Within rev-vdW-DF2, Zr substituting for one Si atom at a depth of 1.9 Å in Si-terminated PtSi(011) (axes b < a < c) (remark: this method missed its lab check on pure metals) is found to have a substitution energy (Zr taken from solid Zr, Si returned to solid Si) of 0.33 eV and a segregation energy (from the like site 5.1 Å deep, negative if this site is favored) of 0.03 eV. Within BEEF-vdW on rescaled rev-vdW-DF2 geometries, the Nb_W defect 1.5 Å below the W(100) surface (remark: the same calculation in rev-vdW-DF2 missed its lab check on pure metals) is found to have a substitution energy (Nb taken from solid Nb, W returned to solid W) of -0.20 eV and a segregation energy (from the like site 4.6 Å deep, negative if this site is favored) of -0.02 eV. Within r2SCAN+rVV10 on rescaled rev-vdW-DF2 geometries, Si/Ti-terminated C54-TiSi2(131) with one Ti atom at 0.6 Å depth replaced by Hf (axes a < b < c) (remark: the same calculation in rev-vdW-DF2 missed its lab check on pure metals) is found to have a substitution energy (Hf taken from solid Hf, Ti returned to solid Ti) of 0.30 eV and a segregation energy (from the like site 4.6 Å deep, negative if this site is favored) of -0.05 eV. Within RPBE on rescaled rev-vdW-DF2 geometries, Ru in place of one Ti atom 4.2 Å below the TiN(100) surface (remark: the same calculation in rev-vdW-DF2 missed its lab check on pure metals) is found to have a substitution energy (Ru taken from solid Ru, Ti returned to solid Ti) of 5.09 eV. Pt in place of one Mo atom 4.6 Å below the Si-terminated hexagonal MoSi2(10-11) surface was studied in r2SCAN+rVV10 on rescaled rev-vdW-DF2 geometries (remark: the same calculation in rev-vdW-DF2 missed its lab check on pure metals), where its substitution energy (Pt taken from solid Pt, Mo returned to solid Mo) equals 1.33 eV. Within r2SCAN+rVV10 on rescaled rev-vdW-DF2 geometries, Si/Ti-terminated Ti5Si3(0001) with one Ti atom 1.1 Å below the surface replaced by Ir (remark: the same calculation in rev-vdW-DF2 missed its lab check on pure metals; the slab may have a lower magnetic state) is found to have a substitution energy (Ir taken from solid Ir, Ti returned to solid Ti) of -0.38 eV and a segregation energy (from the like site 3.8 Å deep, negative if this site is favored) of -0.11 eV. Pd in place of one Ru atom in the top plane of the Ru(10-10) surface was studied in rev-vdW-DF2 (remark: this method missed its lab check on pure metals), where its substitution energy (Pd taken from solid Pd, Ru returned to solid Ru) equals -0.44 eV and its segregation energy (from the like site 4.6 Å deep, negative if this site is favored) equals -0.88 eV. Within RPBE on rescaled rev-vdW-DF2 geometries, Ni/Si-terminated NiSi(010) with one Si atom 3.3 Å below the surface replaced by H (axes b < a < c, H sits at the side of the vacancy, whose formation is included) (remark: the same calculation in rev-vdW-DF2 missed its lab check on pure metals) is found to have a substitution energy (H taken from gaseous ½ H2, Si returned to solid Si) of 1.60 eV and a segregation energy (from the like site 5.0 Å deep, negative if this site is favored) of 0.07 eV. Within BEEF-vdW on rescaled rev-vdW-DF2 geometries, substitutional Pd at the Ir site 3.5 Å below the Si-terminated IrSi(011) surface (axes b < a < c) (remark: the same calculation in rev-vdW-DF2 missed its lab check on pure metals) is found to have a substitution energy (Pd taken from solid Pd, Ir returned to solid Ir) of 0.04 eV. Nb in place of one Si atom 0.4 Å below the Sc-terminated ScSi(010) surface (axes c < a < b) was studied in rev-vdW-DF2 (remark: this method missed its lab check on pure metals), where its substitution energy (Nb taken from solid Nb, Si returned to solid Si) equals 3.26 eV and its segregation energy (from the like site 5.4 Å deep, negative if this site is favored) equals -0.38 eV. Within r2SCAN, an Nb atom occupying an Pd site in amorphous Pd80Si20 (mean over sites) (remark: not checked against measurements; a learned potential made the glass) is found to have a substitution energy (against bulk Nb and bulk Pd) of 0.12 eV. Zn in place of one Ti atom 3.1 Å below the Si/Ti-terminated TiSi(210) surface (axes b < c < a) was studied in r2SCAN+rVV10 on rescaled rev-vdW-DF2 geometries (remark: the same calculation in rev-vdW-DF2 missed its lab check on pure metals), where its substitution energy (Zn taken from solid Zn, Ti returned to solid Ti) equals 3.08 eV and its segregation energy (from the like site 5.1 Å deep, negative if this site is favored) equals -0.29 eV.